We ran GFN1-xTB (tight binding) on SnSi3C2Ge2 (Cm) and found that its volume is 16.1 Å³ per atom.